Q: What does r²SCAN give for tetragonal Au₃WTi₄ in P4/mmm?
A: The Fermi-level density of states g(EF) in the presence of SOC is 0.86 per eV per atom.

Q: What does r²SCAN give for rhombohedral strontium nitride hydride (Sr₂NH) in R-3m?
A: The N quadrupolar coupling constant CQ (absolute value) is 0.648 MHz, the highest N NQR frequency is 0.486 MHz, the zz component of the H electric-field-gradient tensor in its principal axis system is 0.026 ×10²¹ V/m², the hydrogen electric field gradient (EFG) asymmetry parameter is 0.00, the H quadrupolar coupling constant CQ (absolute value) is 0.0018 MHz and the highest H NQR frequency is 0.0013 MHz.